Calculations on CsH2SI (space group Pmma) with r2SCAN with spin–orbit coupling yield a VB spin splitting of 0.00 meV, a valence-band spin-splitting constant of 0.00 eV Å, a spin splitting of the conduction band of 0.00 meV and a coefficient α of the linear-in-k spin splitting in the conduction band of 0.00 eV Å.